{"formula": "Al2Pt", "sg": "Fm-3m", "case": "Al_Pt defect", "xc": "r2SCAN meta-GGA", "point-defect relaxation volume from a 96-site supercell calculation [Å^3]": 5.0, "QTAIM charge of the Al antisite atom [e]": -1.90}